Simulation summary

[DFT-PBEsol] Au2Ga2C3 (R3m), on the lattice of Au2Al2C3: density of states within about 0.2 eV of the Fermi level = 0.322 states/eV per atom